α-cristobalite SiO2(101) with a single-silanol density of 4.9 nm⁻², band of the O-H stretch of weakly hydrogen-bonded OH bonded to Si (the higher in wavenumber of 2 such; one mode per cell) at the reacting site before the step O-HfI3* + H → O-HfI2* + HI (earlier: HfI4 binds at O-H and loses I as HI), A_cell = 1.6 nm² / PBEsol (remark: not checked against measurements; rough, from few k-points) / absolute IR intensity A per cell (E ∥ surface, both directions summed): 410 km/mol